First-principles data

Within ωB97M-V/SMD//B3LYP-D4, the third transition state for In–Sb bond cleavage in InCl$_{2}$(H$_{2}$O)-SbH$_{2}$ (InSb cluster model) by HBr in water (3 further explicit waters, etchant at 1 mol/L, its parts already together, a path on which the metal first binds the new group; at this point: In-Sb breaks) is found to have a In-Sb Wiberg bond order (bond to the leaving group) of 0.19.
Within HSE, a B-on-Ga substitution complexed with a P-on-N substitution in wurtzite GaN (space group P6$_{3}$mc, hexagonal) (charge +1, spin 1/2, about Cs symmetry) (remark: this charge is never the stable one) is found to have a net spin on all the B atoms of 0.06 electrons, a net spin on all the Ga atoms of 0.04 electrons, a net spin on all the N atoms of 0.54 electrons and a net spin on all the P atoms of 0.35 electrons.
The band of the O-H stretch of hydrogen-bonded OH bonded to Si (the 3rd highest in wavenumber of 3 such; one mode per cell) at the reacting site after the step O-H* + Si(nPr)(OMe)3 → O-Si(OMe)3* + C3H8 on low-cristobalite SiO$_{2}$(101) (single-silanol coverage: 4.9 nm⁻²) (1.6 nm² cell) was studied in r²SCAN+rVV10 (remark: not checked against measurements; the product may have lower forms), where its infrared intensity (per cell, field normal to the surface) equals 260 km/mol.
Within r²SCAN + Landauer transport, NiAl (CsCl structure) Σ3 (111)[1$\bar{1}$0] STGB containing Sn substituted for Ni (7.04 solute atoms per nm²) (remark: this method missed its lab check on pure metals' clean boundaries; the solute changed the boundary's structure; may not be converged) is found to have a specific resistance added to the clean boundary's of 0.457 fΩ m², a specific resistance of 1.16 fΩ m², a mean electron reflection probability of 55.5 % and a Landauer conductance per area of 0.4801 ×10¹⁵ S/m².
An O atom (in C6H17HfN2O; bonded to H and Hf, and to La of the surface; accepting an H bond from O) of the adsorbed product of the step O-Hf(NEtMe)3* + H2O → O-Hf(NEtMe)2(OH)* + HNEtMe (earlier: Hf(NEtMe)4 binds at O-H and loses NEtMe as HNEtMe) on hydroxylated hexagonal La2O3(0001), with 10.0 OH per nm² (coverage 0.83 per nm²) was studied in HSE06 ΔSCF on r²SCAN+rVV10 geometries (remark: its lab check passed, but had no case like this; one of several forms of this termination; the surface is metastable, as it has a lower form; the substrate's O line converged slowly; the product may have lower forms; a little less sure, as it converged slowly), where its core-level O 1s binding-energy shift (relative to the substrate's own line) equals 2.85 eV.
Within transition-state theory on PBEsol, a single Pd adatom at a close-packed step on the Ta(110) surface (remark: the same calculation in r2SCAN+rVV10 missed its lab check on barriers) is found to have a rate per path of hopping along the step's foot (25 °C) of 4800 s⁻¹, a rate per path of hopping along the step's foot (100 °C) of 260000 s⁻¹, a rate per path of hopping along the step's foot (250 °C) of 2.5e+07 s⁻¹ and a rate per path of hopping along the step's foot (400 °C) of 3.1e+08 s⁻¹.
Within TASK on r²SCAN geometries, wurtzite CdSe (P63mc) with Al on 2.78% of the Cd sites (4.9×10²⁰ cm⁻³) (periodic array of neutral dopants, at the undoped r2SCAN+rVV10 lattice, no spin-orbit coupling) (remark: not checked against measurements) is found to have a Fermi level above the conduction band edge of 0.948 eV.
Within RPBE, N at a vacancy of Ru near Ru on Al's site in intermetallic Ru$_{2}$Al$_{3}$ (space group I4/mmm, tetragonal) (replacing one 2a Al atom) (remark: not checked against measurements) is found to have a formation energy relative to that of off-center N on Al's site, at the 2a Al site of -0.26 eV.
Within r²SCAN+rVV10, the band of the symmetric stretch of H bonded to two B (one mode per cell) at the reacting site after the step N-H* + B2H6 → N-B2H5* + H2 on β-Si$_{3}$N$_{4}$(0001) surface terminated with 6.0 NH$_{2}$ and 6.0 NH per nm² (1.5 nm² cell) (remark: not checked against measurements; the product may have lower forms) is found to have an infrared intensity (per cell, field normal to the surface) of 9.0 km/mol.
Within ωB97M-V/SMD//B3LYP-D4, the aqueous cleavage of the Si-N bond of Si(NHSiH3)F2-NHSiH3 (a cluster model of silicon nitride) by HF with HCl (3 further explicit waters, etchant at 1 mol/L, its parts already together, associative path) (remark: this method missed its lab check) is found to have a Gibbs energy of the third transition state relative to the separated reactants (Si-O forms, 25 °C) of -11.9 kJ/mol, a Gibbs energy of the fourth intermediate relative to the separated reactants (adduct, 25 °C) of -82.7 kJ/mol, a Gibbs energy of the fourth transition state relative to the separated reactants (H transfer, 25 °C) of -67.2 kJ/mol, a Gibbs energy of the fifth intermediate relative to the separated reactants (adduct, 25 °C) of -68.6 kJ/mol, a Gibbs energy of the fifth transition state relative to the separated reactants (Si-N breaks, 25 °C) of -25.6 kJ/mol and a Gibbs energy of the product complex relative to the separated reactants (25 °C) of -79.0 kJ/mol.
Within r²SCAN+rVV10//rev-vdW-DF2, the reaction CHCHCHCCHCH* + O* → CHCHCCHCHC* + OH* on the Rh(100) surface (remark: the same calculation in rev-vdW-DF2 missed its lab check) is found to have an activation barrier from the separately adsorbed reactants of 0.73 eV.
N_O point defect close to the interface of amorphous HfO$_{2}$ on amorphous InGaZn$_{4}$O$_{7}$ (0.5 Å into the amorphous InGaZn4O7 from interface 1) was studied in HSE (remark: one site in one model; one charge is only metastable; the glass itself may hold the carrier; the defect moves or rebonds away from this site; its depth differs with its charge; this method missed its lab check), where its transition level above valence band of amorphous InGaZn4O7 (+3/+2) equals 2.58 eV.
Interstitial Cr (Cr$_{i}$) diffusion in zinc-blende GaAs (path: the lowest for long-range travel, charge +1) was studied in GGA-PBEsol, where its migration barrier equals 0.46 eV.
initially bare α-Al$_{2}$O$_{3}$(1$\bar{1}$02) with 4.1 × 10¹⁴ O atoms/cm² each replaced by 2 Br (1.22 nm² cell) was studied in r²SCAN+rVV10 (remark: a rebuilt layer, which a real surface needn't reach; from a provisional projection), where its mean Br-Al ICOHP (added Br bonded to 2 Al) equals -4.09 eV and its mean Br-Al bond order ICOBI (added Br bonded to 2 Al) equals 0.52.
Within ωB97M-V/C-PCM//B3LYP-D4, the water-only wet etch step on an oxidized Mo nitride surface (cluster MoO$_{2}$(OH)-NHMoO$_{2}$OH, Mo-N bond hydrolyzed) (3 further explicit waters, in pure water, hydrolysis) (remark: this method missed its lab check; the metal has fewer neighbors than in many solids, so may react far more easily than its film; the metal may hold too few waters; ωB97M-V's barriers on metals are below measured ones; forms with a further bridge, which can be much lower, were left out) is found to have a Gibbs energy barrier at 25 °C (largest rise from the reactants or any minimum reached first) of 30.0 kJ/mol and a log10 of the Eyring rate per bond in s⁻¹ (25 °C, in pure water) of 7.5.
Within DD-r²SCAN, a vacancy on the In sublattice complexed with an interstitial H atom in InGaZnO$_{4}$ (indium gallium zinc oxide) (space group P2/m, monoclinic) (with its cations ordered, on the In site with 6 O neighbours at a mean 2.19 Å, net spin 1 μB at charge -1 and 0 μB at charge -2) (remark: such values missed their lab check) is found to have a relaxation energy (charge -1, from the geometry of charge -2) of 1.17 eV, a Huang Rhys factor (charge -1, from the geometry of charge -2) of 37, an effective phonon energy (charge -1, along the -1/-2 configuration coordinate) of 28 meV, a relaxation energy (charge -2, from the geometry of charge -1) of 1.29 eV, a Huang Rhys factor (charge -2, from the geometry of charge -1) of 35 and an effective phonon energy (charge -2, along the -1/-2 configuration coordinate) of 33 meV.